Simulation summary

Calculations on an O atom (bonded to 1 In, 1 Ga and 1 Zn at 1.80 to 2.10 Å) in non-crystalline InGaZnO₄ formed by cooling at 270 kelvin per picosecond (quenched sample no. 8, free of defects) with DFT-r2SCAN (remark: such values missed their lab check; a learned potential made the glass) yield a quadrupole coupling C_Q of ¹⁷O of 6.08 MHz and a field-gradient asymmetry η of 0.68.